First-principles data

## zincblende zinc(II) sulfide, substitutional copper impurity at the zinc site (Cu_Zn), ground-state structure at each charge state q
DD-r2SCAN results
remark: not checked against measurements
one third of the trace of the isotropic elastic dipole tensor, Tr(P)/3, in the -1 charge state with the Fermi energy at the valence-band edge (positive if the defect expands the lattice): -2.2 eV